formula	space group	system	method	remark	CBM effective mass [m₀]	measured
Al1 Ga2 O6 Sc1	R3	-	GGA-PBEsol	-	0.37	-
Hf2 O10 Zr3	C2/m	sheared by +4.5% between the [001] and [010] axes	r²SCAN	-	0.95	-
Al1 B1 Ga2 N4	Pm	-3% biaxial strain in (001), no Poisson relaxation	GGA-PBEsol	-	0.37	-
Al1 Bi2 Fe1 O6	R3	uniaxial strain ε = +3% along [0001]	GGA-PBE	doubtful	6.90	-
Ga3AlN4	P3m1	+1% biaxial strain in the (0001) plane, other dimensions held	LDA	-	0.22	-
Mo2 S6 W1	-	isolated sheet, ε_biax = +2.4% in plane	RPBE+SOC	-	0.36	-
Al5 In3 P8	Cm	-	GGA-PBEsol	doubtful	0.34	-
Mg1 O6 Sn5	P4mm	-	PBE+D3(BJ)	-	0.34	-
silicon carbide	P-6m2	+3.6% biaxial strain in (0001), no Poisson relaxation	GFN1-xTB (tight binding)	-	0.37	unstrained SiC (α, P63mc): electron mass = 0.6 m_e (averaged effective mass)
Ga2 Se1 Te1	P6_3mc	-	r²SCAN+D3(BJ)	doubtful	0.14	-
lead selenide	Cmcm	-	r²SCAN	-	0.15	PbSe (Fm-3m): electron mass = 0.07 m_e (300 K)
LiInO2	I41/amd	-	LDA+SOC	-	0.29	-
C1 O6 Si1 Sn1	P2	-	LDA	-	0.64	-
SnWO5	Cc	at 2 GPa	GGA-PBEsol	doubtful	1.30	-
Cu2 Ga1 O4 Sc1	P-3m1	-	r²SCAN	-	0.50	-
Ge1 Si13	R3m	+1% (0001) biaxial strain	GGA-PBE	-	0.28	-
Cl6 Cs1 Ti1 Tl1	P3m1	-	GGA-PBEsol	-	2.25	-
Ag1 Br4 Cu3	P-43m	-	GGA-PBEsol	-	0.11	-
Mg1 O5 Zn4	R3m	+1.5% (0001) biaxial strain	GGA-PBEsol	-	0.18	-
Ca2 O6 Sc1 Ta1	Pmm2	-	GGA-PBE	doubtful	0.93	-
Sr2ZrTiO6	I4/m	+3% biaxial strain in the (110) plane	GGA-PBEsol	doubtful: the result may have an error that comes from the set-up or the analysis	0.82	-
Cd1 Mn1 Se2	Cm	-1.6% (010) biaxial strain	GGA-PBEsol	-	0.17	-
Al1 Ba1 H1 Si1	P3m1	-0.5% (0001) biaxial strain	LDA (VWN)	-	0.28	-
O8 Si3 Sn1	C2/m	-	r²SCAN	-	0.39	-